Computed values

With r2SCAN + SOC, we obtain for holes in the valence band of rhombohedral Ta2Sr3O8 in R-3m a thermopower at 600 K for a doping level of 1e+18 cm⁻³ of 827 μV/K, a thermopower at 600 K for a doping level of 1e+19 cm⁻³ of 628 μV/K, a thermopower at 600 K for a doping level of 1e+20 cm⁻³ of 430 μV/K and a thermopower at 600 K for a doping level of 1e+21 cm⁻³ of 232 μV/K. Calculations on n-type carriers in cubic ZnMg3Se4 in P-43m with r2SCAN + SOC yield a thermopower at 600 K for a doping level of 1e+18 cm⁻³ of -379 μV/K, a thermopower at 600 K for a doping level of 1e+19 cm⁻³ of -191 μV/K and a thermopower at 600 K for a doping level of 1e+20 cm⁻³ of -62 μV/K.